Relaxed structures from a DFT study of Ar at the Σ13 (320)[001] symmetric tilt grain boundary in fcc Cu

They can include metastable forms and reference structures, such as a clean host or a free molecule. Learned potentials proposed many of the starting structures, and made any amorphous part.

A slab (ArCu150), relaxed in r2SCAN with the first 24 atoms held:
151
Lattice="5.3635 6.4461 0 -5.3635 6.4461 0 0 0 37.28" pbc="T T F"
Cu 0.001 3.443 16.398
Cu -1.787 9.889 16.398
Cu 1.788 9.889 16.398
Cu 0.001 1.024 16.873
Cu -1.787 7.47 16.873
Cu 1.788 7.47 16.873
Cu -1.787 4.942 17.011
Cu 1.788 4.942 17.011
Cu 0.001 11.388 17.011
Cu -1.787 2.52 18.138
Cu 1.788 2.519 18.138
Cu -3.575 6.287 18.144
Cu 0.001 6.287 18.144
Cu 3.576 6.287 18.144
Cu 0.001 8.966 18.138
Cu -1.787 4.937 19.281
Cu 1.788 4.937 19.281
Cu 0.001 11.383 19.281
Cu 0.001 1.023 19.424
Cu -1.787 7.469 19.424
Cu 1.788 7.469 19.424
Cu 0.001 3.444 19.907
Cu -1.787 9.89 19.907
Cu 1.788 9.89 19.907
Cu 0.002 1.497 6.509
Cu -1.786 7.943 6.509
Cu 1.79 7.943 6.509
Cu -1.786 5.475 6.939
Cu 1.79 5.475 6.939
Cu 0.002 11.921 6.939
Cu -1.786 2.986 7.359
Cu 1.79 2.986 7.359
Cu 0.002 9.432 7.359
Cu -3.574 6.944 7.828
Cu 0.002 6.944 7.828
Cu 3.578 6.944 7.828
Cu -3.574 4.456 8.281
Cu 0.002 4.456 8.281
Cu 3.578 4.456 8.281
Cu 0.002 2.006 8.866
Cu -1.786 8.452 8.866
Cu 1.79 8.452 8.866
Cu -1.786 5.961 9.346
Cu 1.79 5.961 9.346
Cu 0.002 12.408 9.346
Cu -1.786 3.485 9.824
Cu 1.789 3.485 9.824
Cu 0.001 9.931 9.824
Cu -3.574 7.449 10.346
Cu 0.001 7.449 10.346
Cu 3.577 7.449 10.346
Cu -3.574 4.963 10.797
Cu 0.001 4.963 10.797
Cu 3.577 4.963 10.797
Cu 0.001 2.487 11.333
Cu -1.787 8.933 11.333
Cu 1.789 8.933 11.333
Cu 0.001 0.013 11.823
Cu -1.787 6.459 11.823
Cu 1.789 6.459 11.823
Cu -1.787 3.963 12.284
Cu 1.789 3.963 12.284
Cu 0.001 10.409 12.284
Cu -3.575 7.951 12.85
Cu 0.001 7.951 12.85
Cu 3.577 7.951 12.85
Cu -3.574 5.461 13.259
Cu 0.001 5.461 13.259
Cu 3.577 5.461 13.259
Cu 0.001 2.972 13.834
Cu -1.787 9.418 13.834
Cu 1.789 9.418 13.834
Cu 0.001 0.527 14.32
Cu -1.787 6.973 14.32
Cu 1.789 6.973 14.32
Cu -1.787 4.44 14.703
Cu 1.789 4.44 14.703
Cu 0.001 10.886 14.703
Cu -3.575 8.464 15.41
Cu 0 8.464 15.41
Cu 3.576 8.463 15.411
Cu -3.575 5.968 15.691
Cu 0 5.968 15.691
Cu 3.576 5.968 15.692
Cu -3.575 5.968 20.596
Cu 0 5.968 20.596
Cu 3.576 5.968 20.596
Cu -3.575 8.463 20.883
Cu 0 8.463 20.883
Cu 3.576 8.463 20.883
Cu -1.787 4.442 21.593
Cu 1.789 4.442 21.593
Cu 0.001 10.888 21.593
Cu 0.001 0.527 21.972
Cu -1.787 6.974 21.973
Cu 1.789 6.974 21.972
Cu 0.001 2.973 22.46
Cu -1.787 9.419 22.46
Cu 1.789 9.419 22.46
Cu -3.574 5.463 23.027
Cu 0.001 5.463 23.027
Cu 3.577 5.463 23.028
Cu -3.574 7.952 23.443
Cu 0.002 7.952 23.443
Cu 3.577 7.952 23.444
Cu -1.787 3.965 24.016
Cu 1.789 3.965 24.016
Cu 0.001 10.411 24.016
Cu 0.001 0.015 24.469
Cu -1.787 6.461 24.469
Cu 1.789 6.461 24.469
Cu 0.001 2.487 24.96
Cu -1.787 8.933 24.96
Cu 1.789 8.934 24.96
Cu -3.575 4.966 25.486
Cu 0.001 4.966 25.487
Cu 3.577 4.965 25.487
Cu -3.574 7.454 25.946
Cu 0.001 7.454 25.946
Cu 3.577 7.454 25.947
Cu -1.786 3.478 26.483
Cu 1.789 3.478 26.483
Cu 0.001 9.924 26.483
Cu -1.786 5.963 26.954
Cu 1.79 5.963 26.953
Cu 0.001 12.409 26.953
Cu 0.002 2.004 27.442
Cu -1.786 8.45 27.442
Cu 1.79 8.45 27.442
Cu -3.574 4.475 27.95
Cu 0.002 4.475 27.95
Cu 3.578 4.475 27.951
Cu -3.574 6.972 28.416
Cu 0.002 6.972 28.416
Cu 3.577 6.972 28.417
Cu -1.786 2.975 29
Cu 1.79 2.975 29
Cu 0.003 9.421 29
Cu -1.786 5.461 29.464
Cu 1.79 5.461 29.464
Cu 0.002 11.907 29.463
Cu 0.002 1.509 29.917
Cu -1.785 7.954 29.915
Cu 1.79 7.955 29.917
Cu 0.002 3.991 30.353
Cu -1.785 10.434 30.352
Cu 1.791 10.437 30.352
Cu -3.574 6.47 30.773
Cu 0.002 6.469 30.773
Cu 3.578 6.471 30.773
Ar -1.531 11.026 33.884

A slab (ArCu150), relaxed in r2SCAN with the first 24 atoms held:
151
Lattice="5.3635 6.4461 0 -5.3635 6.4461 0 0 0 37.28" pbc="T T F"
Cu 0.001 3.443 16.398
Cu -1.787 9.889 16.398
Cu 1.788 9.889 16.398
Cu 0.001 1.024 16.873
Cu -1.787 7.47 16.873
Cu 1.788 7.47 16.873
Cu -1.787 4.942 17.011
Cu 1.788 4.942 17.011
Cu 0.001 11.388 17.011
Cu -1.787 2.52 18.138
Cu 1.788 2.519 18.138
Cu -3.575 6.287 18.144
Cu 0.001 6.287 18.144
Cu 3.576 6.287 18.144
Cu 0.001 8.966 18.138
Cu -1.787 4.937 19.281
Cu 1.788 4.937 19.281
Cu 0.001 11.383 19.281
Cu 0.001 1.023 19.424
Cu -1.787 7.469 19.424
Cu 1.788 7.469 19.424
Cu 0.001 3.444 19.907
Cu -1.787 9.89 19.907
Cu 1.788 9.89 19.907
Ar -1.879 8.836 3.464
Cu 0.001 1.498 6.51
Cu -1.786 7.949 6.503
Cu 1.791 7.944 6.51
Cu -1.786 5.478 6.939
Cu 1.788 5.477 6.939
Cu 0.003 11.923 6.939
Cu -1.786 2.988 7.359
Cu 1.786 2.989 7.362
Cu 0.005 9.435 7.361
Cu -3.573 6.947 7.828
Cu 0.001 6.947 7.827
Cu 3.577 6.945 7.829
Cu -3.573 4.459 8.282
Cu 0.001 4.459 8.282
Cu 3.577 4.457 8.28
Cu 0.001 2.007 8.867
Cu -1.786 8.454 8.862
Cu 1.79 8.454 8.867
Cu -1.786 5.963 9.347
Cu 1.789 5.963 9.347
Cu 0.002 12.409 9.347
Cu -1.786 3.487 9.825
Cu 1.789 3.487 9.825
Cu 0.001 9.933 9.824
Cu -3.574 7.451 10.346
Cu 0.001 7.451 10.346
Cu 3.577 7.451 10.347
Cu -3.574 4.965 10.797
Cu 0.001 4.965 10.797
Cu 3.577 4.965 10.797
Cu 0.001 2.488 11.333
Cu -1.787 8.934 11.331
Cu 1.789 8.934 11.333
Cu 0.001 0.014 11.824
Cu -1.787 6.46 11.823
Cu 1.789 6.46 11.824
Cu -1.787 3.964 12.284
Cu 1.789 3.964 12.284
Cu 0.001 10.41 12.284
Cu -3.575 7.952 12.85
Cu 0.001 7.952 12.85
Cu 3.577 7.952 12.85
Cu -3.574 5.462 13.259
Cu 0.001 5.462 13.259
Cu 3.577 5.462 13.259
Cu 0.001 2.972 13.834
Cu -1.787 9.419 13.833
Cu 1.789 9.418 13.834
Cu 0.001 0.527 14.32
Cu -1.787 6.974 14.319
Cu 1.789 6.973 14.32
Cu -1.787 4.441 14.703
Cu 1.789 4.441 14.703
Cu 0.001 10.887 14.703
Cu -3.575 8.464 15.411
Cu 0 8.464 15.411
Cu 3.576 8.464 15.411
Cu -3.575 5.968 15.691
Cu 0 5.968 15.691
Cu 3.576 5.968 15.691
Cu -3.575 5.968 20.596
Cu 0.001 5.968 20.596
Cu 3.576 5.968 20.595
Cu -3.575 8.463 20.883
Cu 0 8.463 20.883
Cu 3.576 8.463 20.883
Cu -1.787 4.442 21.593
Cu 1.789 4.442 21.593
Cu 0.001 10.888 21.593
Cu 0.001 0.527 21.972
Cu -1.787 6.973 21.972
Cu 1.789 6.973 21.972
Cu 0.001 2.973 22.46
Cu -1.787 9.419 22.46
Cu 1.789 9.419 22.46
Cu -3.574 5.463 23.027
Cu 0.001 5.463 23.027
Cu 3.577 5.463 23.027
Cu -3.574 7.952 23.443
Cu 0.002 7.952 23.443
Cu 3.577 7.952 23.443
Cu -1.786 3.965 24.016
Cu 1.789 3.965 24.016
Cu 0.001 10.411 24.016
Cu 0.001 0.014 24.469
Cu -1.787 6.46 24.469
Cu 1.789 6.46 24.469
Cu 0.001 2.487 24.959
Cu -1.787 8.933 24.96
Cu 1.789 8.933 24.959
Cu -3.574 4.965 25.486
Cu 0.001 4.965 25.486
Cu 3.577 4.965 25.486
Cu -3.574 7.454 25.945
Cu 0.001 7.454 25.945
Cu 3.577 7.454 25.945
Cu -1.786 3.477 26.482
Cu 1.789 3.478 26.482
Cu 0.001 9.924 26.482
Cu -1.786 5.962 26.953
Cu 1.79 5.962 26.953
Cu 0.002 12.409 26.953
Cu 0.002 2.004 27.442
Cu -1.786 8.45 27.442
Cu 1.79 8.45 27.442
Cu -3.573 4.474 27.95
Cu 0.002 4.474 27.95
Cu 3.578 4.474 27.95
Cu -3.573 6.972 28.416
Cu 0.002 6.972 28.416
Cu 3.578 6.972 28.416
Cu -1.785 2.975 28.999
Cu 1.791 2.975 28.999
Cu 0.003 9.421 28.999
Cu -1.785 5.461 29.464
Cu 1.79 5.461 29.464
Cu 0.002 11.907 29.464
Cu 0.002 1.508 29.916
Cu -1.785 7.954 29.916
Cu 1.79 7.954 29.916
Cu 0.003 3.99 30.352
Cu -1.785 10.436 30.352
Cu 1.791 10.436 30.352
Cu -3.573 6.469 30.772
Cu 0.002 6.469 30.772
Cu 3.578 6.469 30.772

A slab (ArCu150), relaxed in r2SCAN with the first 24 atoms held:
151
Lattice="5.3635 6.4461 0 -5.3635 6.4461 0 0 0 37.28" pbc="T T F"
Cu 0.001 3.443 16.398
Cu -1.787 9.889 16.398
Cu 1.788 9.889 16.398
Cu 0.001 1.024 16.873
Cu -1.787 7.47 16.873
Cu 1.788 7.47 16.873
Cu -1.787 4.942 17.011
Cu 1.788 4.942 17.011
Cu 0.001 11.388 17.011
Cu -1.787 2.52 18.138
Cu 1.788 2.519 18.138
Cu -3.575 6.287 18.144
Cu 0.001 6.287 18.144
Cu 3.576 6.287 18.144
Cu 0.001 8.966 18.138
Cu -1.787 4.937 19.281
Cu 1.788 4.937 19.281
Cu 0.001 11.383 19.281
Cu 0.001 1.023 19.424
Cu -1.787 7.469 19.424
Cu 1.788 7.469 19.424
Cu 0.001 3.444 19.907
Cu -1.787 9.89 19.907
Cu 1.788 9.89 19.907
Ar 0.427 4.517 3.686
Cu 0.002 1.496 6.509
Cu -1.786 7.942 6.509
Cu 1.79 7.943 6.509
Cu -1.787 5.475 6.94
Cu 1.79 5.475 6.938
Cu 0.001 11.921 6.939
Cu -1.786 2.986 7.36
Cu 1.79 2.985 7.361
Cu 0.001 9.432 7.359
Cu -3.574 6.944 7.828
Cu 0.002 6.944 7.829
Cu 3.578 6.944 7.828
Cu -3.574 4.455 8.281
Cu 0.002 4.456 8.283
Cu 3.578 4.456 8.281
Cu 0.002 2.006 8.866
Cu -1.786 8.451 8.866
Cu 1.789 8.452 8.866
Cu -1.786 5.961 9.347
Cu 1.79 5.961 9.346
Cu 0.002 12.407 9.347
Cu -1.787 3.485 9.824
Cu 1.789 3.485 9.825
Cu 0.001 9.931 9.824
Cu -3.575 7.449 10.346
Cu 0.001 7.449 10.347
Cu 3.577 7.449 10.346
Cu -3.575 4.963 10.797
Cu 0.001 4.963 10.798
Cu 3.577 4.963 10.797
Cu 0.001 2.487 11.333
Cu -1.787 8.933 11.333
Cu 1.789 8.933 11.333
Cu 0.001 0.013 11.824
Cu -1.787 6.459 11.824
Cu 1.789 6.459 11.823
Cu -1.787 3.963 12.284
Cu 1.789 3.963 12.284
Cu 0.001 10.409 12.284
Cu -3.575 7.951 12.85
Cu 0.001 7.951 12.85
Cu 3.576 7.951 12.85
Cu -3.575 5.461 13.259
Cu 0.001 5.461 13.26
Cu 3.577 5.461 13.259
Cu 0.001 2.972 13.834
Cu -1.787 9.418 13.834
Cu 1.789 9.418 13.834
Cu 0.001 0.527 14.32
Cu -1.787 6.973 14.32
Cu 1.789 6.973 14.32
Cu -1.787 4.44 14.703
Cu 1.789 4.44 14.703
Cu 0.001 10.886 14.703
Cu -3.575 8.464 15.411
Cu 0 8.463 15.411
Cu 3.576 8.463 15.411
Cu -3.575 5.968 15.691
Cu 0 5.968 15.692
Cu 3.576 5.968 15.691
Cu -3.575 5.968 20.596
Cu 0 5.968 20.596
Cu 3.576 5.968 20.596
Cu -3.575 8.463 20.883
Cu 0 8.463 20.883
Cu 3.576 8.463 20.883
Cu -1.787 4.442 21.593
Cu 1.789 4.442 21.593
Cu 0.001 10.888 21.593
Cu 0.001 0.527 21.972
Cu -1.787 6.973 21.972
Cu 1.789 6.973 21.972
Cu 0.001 2.973 22.46
Cu -1.787 9.419 22.46
Cu 1.789 9.419 22.46
Cu -3.574 5.463 23.027
Cu 0.001 5.463 23.027
Cu 3.577 5.463 23.027
Cu -3.574 7.952 23.443
Cu 0.002 7.952 23.443
Cu 3.577 7.952 23.443
Cu -1.786 3.964 24.016
Cu 1.789 3.965 24.016
Cu 0.001 10.411 24.016
Cu 0.001 0.014 24.469
Cu -1.787 6.46 24.469
Cu 1.789 6.46 24.469
Cu 0.001 2.487 24.959
Cu -1.787 8.933 24.959
Cu 1.789 8.933 24.959
Cu -3.574 4.965 25.486
Cu 0.001 4.965 25.486
Cu 3.577 4.965 25.486
Cu -3.574 7.453 25.945
Cu 0.002 7.453 25.945
Cu 3.577 7.453 25.945
Cu -1.786 3.477 26.482
Cu 1.789 3.477 26.482
Cu 0.002 9.923 26.482
Cu -1.786 5.962 26.953
Cu 1.79 5.962 26.953
Cu 0.002 12.408 26.953
Cu 0.002 2.003 27.442
Cu -1.786 8.449 27.442
Cu 1.79 8.449 27.442
Cu -3.573 4.474 27.949
Cu 0.002 4.474 27.949
Cu 3.578 4.474 27.949
Cu -3.573 6.971 28.416
Cu 0.002 6.971 28.416
Cu 3.578 6.971 28.416
Cu -1.785 2.974 28.999
Cu 1.79 2.974 28.999
Cu 0.003 9.42 28.999
Cu -1.785 5.46 29.464
Cu 1.79 5.46 29.464
Cu 0.003 11.906 29.464
Cu 0.002 1.508 29.916
Cu -1.785 7.954 29.916
Cu 1.79 7.954 29.916
Cu 0.003 3.99 30.352
Cu -1.785 10.436 30.352
Cu 1.791 10.436 30.352
Cu -3.573 6.469 30.772
Cu 0.002 6.469 30.772
Cu 3.578 6.469 30.772

A slab (ArCu150), relaxed in r2SCAN with the first 24 atoms held:
151
Lattice="5.3635 6.4461 0 -5.3635 6.4461 0 0 0 37.28" pbc="T T F"
Cu 0.001 3.443 16.398
Cu -1.787 9.889 16.398
Cu 1.788 9.889 16.398
Cu 0.001 1.024 16.873
Cu -1.787 7.47 16.873
Cu 1.788 7.47 16.873
Cu -1.787 4.942 17.011
Cu 1.788 4.942 17.011
Cu 0.001 11.388 17.011
Cu -1.787 2.52 18.138
Cu 1.788 2.519 18.138
Cu -3.575 6.287 18.144
Cu 0.001 6.287 18.144
Cu 3.576 6.287 18.144
Cu 0.001 8.966 18.138
Cu -1.787 4.937 19.281
Cu 1.788 4.937 19.281
Cu 0.001 11.383 19.281
Cu 0.001 1.023 19.424
Cu -1.787 7.469 19.424
Cu 1.788 7.469 19.424
Cu 0.001 3.444 19.907
Cu -1.787 9.89 19.907
Cu 1.788 9.89 19.907
Ar -1.823 8.28 3.423
Cu 0 1.495 6.511
Cu -1.786 7.944 6.502
Cu 1.79 7.941 6.511
Cu -1.787 5.473 6.942
Cu 1.788 5.474 6.939
Cu 0.002 11.92 6.939
Cu -1.787 2.985 7.36
Cu 1.787 2.986 7.36
Cu 0.004 9.432 7.36
Cu -3.573 6.944 7.828
Cu 0 6.944 7.828
Cu 3.577 6.942 7.829
Cu -3.574 4.455 8.282
Cu 0.001 4.455 8.282
Cu 3.577 4.454 8.28
Cu 0.001 2.004 8.867
Cu -1.786 8.45 8.86
Cu 1.789 8.451 8.867
Cu -1.787 5.961 9.348
Cu 1.789 5.96 9.347
Cu 0.002 12.406 9.347
Cu -1.787 3.484 9.825
Cu 1.789 3.484 9.825
Cu 0 9.93 9.824
Cu -3.575 7.449 10.347
Cu 0.001 7.449 10.347
Cu 3.576 7.448 10.347
Cu -3.575 4.962 10.797
Cu 0.001 4.962 10.797
Cu 3.576 4.962 10.797
Cu 0.001 2.486 11.334
Cu -1.787 8.932 11.33
Cu 1.788 8.932 11.333
Cu 0 0.012 11.824
Cu -1.787 6.458 11.823
Cu 1.788 6.458 11.824
Cu -1.787 3.962 12.285
Cu 1.789 3.962 12.284
Cu 0 10.409 12.284
Cu -3.575 7.95 12.85
Cu 0.001 7.95 12.85
Cu 3.576 7.95 12.85
Cu -3.575 5.46 13.259
Cu 0.001 5.46 13.259
Cu 3.576 5.46 13.259
Cu 0.001 2.971 13.834
Cu -1.787 9.417 13.832
Cu 1.788 9.417 13.834
Cu 0.001 0.526 14.32
Cu -1.787 6.972 14.319
Cu 1.788 6.972 14.32
Cu -1.787 4.44 14.703
Cu 1.789 4.44 14.703
Cu 0.001 10.886 14.703
Cu -3.575 8.463 15.411
Cu 0 8.463 15.411
Cu 3.576 8.463 15.411
Cu -3.575 5.967 15.691
Cu 0 5.967 15.691
Cu 3.576 5.967 15.691
Cu -3.575 5.968 20.596
Cu 0.001 5.968 20.596
Cu 3.576 5.968 20.595
Cu -3.575 8.463 20.883
Cu 0.001 8.463 20.883
Cu 3.576 8.463 20.883
Cu -1.787 4.442 21.593
Cu 1.789 4.442 21.593
Cu 0.001 10.888 21.593
Cu 0.001 0.527 21.972
Cu -1.787 6.973 21.972
Cu 1.789 6.973 21.972
Cu 0.001 2.973 22.46
Cu -1.787 9.419 22.46
Cu 1.789 9.419 22.46
Cu -3.574 5.463 23.027
Cu 0.001 5.463 23.027
Cu 3.577 5.463 23.027
Cu -3.574 7.952 23.443
Cu 0.002 7.952 23.443
Cu 3.577 7.952 23.443
Cu -1.786 3.964 24.016
Cu 1.789 3.964 24.016
Cu 0.001 10.411 24.016
Cu 0.001 0.014 24.469
Cu -1.786 6.46 24.469
Cu 1.789 6.46 24.469
Cu 0.001 2.486 24.959
Cu -1.787 8.933 24.96
Cu 1.789 8.933 24.959
Cu -3.574 4.965 25.486
Cu 0.001 4.965 25.486
Cu 3.577 4.965 25.486
Cu -3.574 7.453 25.945
Cu 0.001 7.453 25.945
Cu 3.577 7.453 25.945
Cu -1.786 3.477 26.482
Cu 1.789 3.477 26.482
Cu 0.002 9.923 26.482
Cu -1.786 5.962 26.953
Cu 1.79 5.962 26.953
Cu 0.002 12.408 26.953
Cu 0.002 2.003 27.442
Cu -1.786 8.449 27.442
Cu 1.79 8.449 27.442
Cu -3.573 4.474 27.949
Cu 0.002 4.474 27.95
Cu 3.578 4.474 27.949
Cu -3.573 6.971 28.416
Cu 0.002 6.971 28.416
Cu 3.578 6.971 28.416
Cu -1.785 2.974 28.999
Cu 1.791 2.974 28.999
Cu 0.003 9.42 28.999
Cu -1.785 5.46 29.464
Cu 1.79 5.46 29.464
Cu 0.002 11.906 29.464
Cu 0.002 1.507 29.916
Cu -1.785 7.954 29.916
Cu 1.79 7.954 29.916
Cu 0.003 3.99 30.352
Cu -1.785 10.436 30.352
Cu 1.79 10.436 30.352
Cu -3.573 6.469 30.772
Cu 0.003 6.468 30.772
Cu 3.578 6.469 30.772

A slab (ArCu150), relaxed in r2SCAN with the first 24 atoms held:
151
Lattice="5.3635 6.4461 0 -5.3635 6.4461 0 0 0 37.28" pbc="T T F"
Cu 0.001 3.443 16.398
Cu -1.787 9.889 16.398
Cu 1.788 9.889 16.398
Cu 0.001 1.024 16.873
Cu -1.787 7.47 16.873
Cu 1.788 7.47 16.873
Cu -1.787 4.942 17.011
Cu 1.788 4.942 17.011
Cu 0.001 11.388 17.011
Cu -1.787 2.52 18.138
Cu 1.788 2.519 18.138
Cu -3.575 6.287 18.144
Cu 0.001 6.287 18.144
Cu 3.576 6.287 18.144
Cu 0.001 8.966 18.138
Cu -1.787 4.937 19.281
Cu 1.788 4.937 19.281
Cu 0.001 11.383 19.281
Cu 0.001 1.023 19.424
Cu -1.787 7.469 19.424
Cu 1.788 7.469 19.424
Cu 0.001 3.444 19.907
Cu -1.787 9.89 19.907
Cu 1.788 9.89 19.907
Cu 0.002 1.497 6.509
Cu -1.786 7.943 6.509
Cu 1.79 7.943 6.509
Cu -1.786 5.475 6.939
Cu 1.79 5.475 6.939
Cu 0.002 11.921 6.939
Cu -1.786 2.986 7.36
Cu 1.79 2.986 7.36
Cu 0.002 9.432 7.359
Cu -3.574 6.944 7.829
Cu 0.002 6.944 7.829
Cu 3.578 6.944 7.829
Cu -3.574 4.456 8.281
Cu 0.002 4.456 8.282
Cu 3.578 4.456 8.281
Cu 0.002 2.006 8.866
Cu -1.786 8.452 8.866
Cu 1.79 8.452 8.866
Cu -1.786 5.961 9.347
Cu 1.79 5.961 9.347
Cu 0.002 12.408 9.347
Cu -1.786 3.485 9.824
Cu 1.789 3.485 9.824
Cu 0.001 9.931 9.824
Cu -3.574 7.449 10.347
Cu 0.001 7.449 10.347
Cu 3.577 7.449 10.347
Cu -3.574 4.963 10.797
Cu 0.001 4.963 10.797
Cu 3.577 4.963 10.797
Cu 0.001 2.487 11.333
Cu -1.787 8.933 11.333
Cu 1.789 8.933 11.333
Cu 0.001 0.013 11.824
Cu -1.787 6.459 11.823
Cu 1.789 6.459 11.823
Cu -1.787 3.963 12.284
Cu 1.789 3.963 12.284
Cu 0.001 10.409 12.284
Cu -3.575 7.951 12.85
Cu 0.001 7.951 12.85
Cu 3.577 7.951 12.85
Cu -3.574 5.461 13.259
Cu 0.001 5.461 13.259
Cu 3.577 5.461 13.259
Cu 0.001 2.972 13.834
Cu -1.787 9.418 13.834
Cu 1.789 9.418 13.834
Cu 0.001 0.527 14.32
Cu -1.787 6.973 14.32
Cu 1.789 6.973 14.32
Cu -1.787 4.44 14.703
Cu 1.789 4.44 14.703
Cu 0.001 10.886 14.703
Cu -3.575 8.464 15.41
Cu 0 8.463 15.411
Cu 3.576 8.463 15.411
Cu -3.575 5.968 15.691
Cu 0 5.968 15.691
Cu 3.576 5.968 15.691
Cu -3.575 5.968 20.596
Cu 0 5.968 20.596
Cu 3.576 5.968 20.595
Cu -3.575 8.463 20.883
Cu 0.001 8.463 20.883
Cu 3.576 8.463 20.883
Cu -1.787 4.442 21.593
Cu 1.789 4.442 21.593
Cu 0.001 10.888 21.593
Cu 0.001 0.527 21.972
Cu -1.787 6.973 21.972
Cu 1.789 6.973 21.972
Cu 0.001 2.973 22.459
Cu -1.786 9.419 22.46
Cu 1.789 9.419 22.46
Cu -3.574 5.463 23.027
Cu 0.002 5.462 23.027
Cu 3.577 5.463 23.027
Cu -3.574 7.952 23.443
Cu 0.002 7.952 23.444
Cu 3.577 7.952 23.443
Cu -1.786 3.964 24.016
Cu 1.789 3.964 24.016
Cu 0.001 10.41 24.016
Cu 0.001 0.014 24.469
Cu -1.786 6.46 24.469
Cu 1.789 6.46 24.468
Cu 0.001 2.486 24.959
Cu -1.786 8.933 24.959
Cu 1.789 8.932 24.959
Cu -3.574 4.965 25.486
Cu 0.001 4.965 25.486
Cu 3.577 4.965 25.486
Cu -3.574 7.453 25.945
Cu 0.002 7.452 25.948
Cu 3.577 7.453 25.945
Cu -1.786 3.477 26.482
Cu 1.79 3.477 26.482
Cu 0.002 9.923 26.482
Cu -1.786 5.962 26.953
Cu 1.79 5.962 26.953
Cu 0.002 12.408 26.953
Cu 0.002 2.003 27.441
Cu -1.785 8.449 27.442
Cu 1.789 8.449 27.442
Cu -3.573 4.474 27.949
Cu 0.002 4.474 27.948
Cu 3.578 4.474 27.949
Cu -3.573 6.971 28.415
Cu 0.002 6.97 28.421
Cu 3.578 6.971 28.415
Cu -1.785 2.974 28.998
Cu 1.791 2.974 28.998
Cu 0.003 9.419 29
Cu -1.784 5.46 29.464
Cu 1.79 5.46 29.464
Cu 0.003 11.905 29.463
Cu 0.003 1.507 29.915
Cu -1.787 7.954 29.915
Cu 1.793 7.954 29.915
Cu 0.003 3.988 30.349
Cu -1.786 10.436 30.351
Cu 1.792 10.436 30.352
Cu -3.574 6.468 30.771
Cu 0.002 6.471 30.779
Cu 3.579 6.468 30.77
Ar 0.077 6.691 33.859
